Calculated properties

With LDA, we obtain for the (001) surface of TaPd2 (space group I4/mmm) (16.7 Å film) a density of states within about 0.2 eV of the Fermi level of 0.656 states/eV per atom.
With rev-vdW-DF2, we obtain for Hf2PdSi2 (space group No. 12) a density of states within about 0.2 eV of the Fermi level of 0.390 states/eV per atom.
With r2SCAN+rVV10, we obtain for the (10-10) surface of Al3MnSi2Zr3 (space group No. 189) (5.7 Å film) a density of states within about 0.2 eV of the Fermi level of 0.589 states/eV per atom.
Calculations on the (001) surface of TiTaSn (space group I4/mmm) (7.3 Å film) with r2SCAN yield a density of states within about 0.2 eV of the Fermi level of 0.694 states/eV per atom.
With HSE06, we obtain for a (010) film of TiV6Mo5 (about 13 Å thick ({110} on the underlying cubic axes)) a density of states within about 0.2 eV of the Fermi level of 0.817 states/eV per atom.
Calculations on ScRhPtIn (space group I-4m2) with HSE12s yield a density of states within about 0.2 eV of the Fermi level of 0.225 states/eV per atom and a mean Fermi velocity of 9.032 10⁵ m/s.
With WC, we obtain for the (010) surface of Au2GaTe3 (space group No. 9) (6.6 Å film) a density of states within about 0.2 eV of the Fermi level of 0.539 states/eV per atom.
Calculations on Hf2Zr2VN5 (space group C2/m) with HSE06 yield a density of states within about 0.2 eV of the Fermi level of 0.295 states/eV per atom, a spin polarisation near the Fermi level of 15.96 % and a largest spin moment on one atom of 1.973 μB.
With r2SCAN, we obtain for the (110) surface of MgAu2Sn (space group Fm-3m) (9.5 Å film) a density of states within about 0.2 eV of the Fermi level of 0.337 states/eV per atom.
Calculations on the (11-20) surface of B3V (space group No. 166) (4.4 Å film) with PBEsol yield a density of states within about 0.2 eV of the Fermi level of 0.342 states/eV per atom.
With r2SCAN+rVV10, we obtain for the (110) surface of Zr5C2N3 (space group I4/mmm) (6.9 Å film) a density of states within about 0.2 eV of the Fermi level of 0.263 states/eV per atom.
With r2SCAN+D3(BJ)-ATM, we obtain for the (110) surface of GaNZr3 (space group No. 63) (9.7 Å film) a density of states within about 0.2 eV of the Fermi level of 0.769 states/eV per atom.
With PBEsol, we obtain for the (010) surface of FeSi2Ti2 (space group No. 12) (3.7 Å film) a density of states within about 0.2 eV of the Fermi level of 0.995 states/eV per atom.
Calculations on CaPZr (space group No. 129) with r2SCAN+SOC yield a density of states within about 0.2 eV of the Fermi level of 0.258 states/eV per atom.
With BEEF-vdW, we obtain for a slab model of the (100) surface of AlGaLaZn2 (about 10 Å thick ({100} on the underlying tetragonal axes)) a density of states within about 0.2 eV of the Fermi level of 0.582 states/eV per atom.
Calculations on the (110) surface of GaNiV (space group No. 107) (3.8 Å film) with LDA yield a density of states within about 0.2 eV of the Fermi level of 1.228 states/eV per atom.
Calculations on L12 Ir3Ti with r2SCAN yield a density of states within about 0.2 eV of the Fermi level of 0.648 states/eV per atom and a mean Fermi velocity of 4.910 10⁵ m/s.
With r2SCAN, we obtain for Co4NiPt (space group No. 191) a density of states within about 0.2 eV of the Fermi level of 0.717 states/eV per atom, a spin polarisation near the Fermi level of -63.39 % and a largest spin moment on one atom of 2.103 μB.
With HSE06, we obtain for the (111) surface of In2NZr6 (space group No. 225) (10.3 Å film) a density of states within about 0.2 eV of the Fermi level of 1.000 states/eV per atom.
With PBEsol, we obtain for a slab model of the (100) surface of GeZr2 (about 10 Å thick, with Ti for the outermost Zr) a density of states within about 0.2 eV of the Fermi level of 1.131 states/eV per atom, a spin polarisation near the Fermi level of 3.96 % and a largest spin moment on one atom of 0.374 μB.
Calculations on the (101) surface of RhIn2 (space group I4/mcm) (4.3 Å film) with PBEsol (remark: doubtful: the cells may differ in a second way, such as a distortion that only some of them made, so their differences needn't come from the stated change) yield a density of states within about 0.2 eV of the Fermi level of 0.513 states/eV per atom.
Calculations on a (11-20) film of IrRhZn4Si2 (about 8 Å thick, with Pt for the outermost Ir) with PBEsol yield a density of states within about 0.2 eV of the Fermi level of 0.203 states/eV per atom.
With PBEsol, we obtain for AlCHf2 MAX phase (space group No. 194) a density of states within about 0.2 eV of the Fermi level of 0.301 states/eV per atom, a shear modulus (Hill average) of 111.8 GPa, a Young's modulus (Hill average) of 266.2 GPa, an elastic constant C11 of 304.6 GPa, an elastic constant C12 of 68.15 GPa and an elastic constant C13 of 70.31 GPa.
With HSE06, we obtain for the (010) surface of AgCuNiSn (space group No. 11) (8.6 Å film) a density of states within about 0.2 eV of the Fermi level of 0.305 states/eV per atom.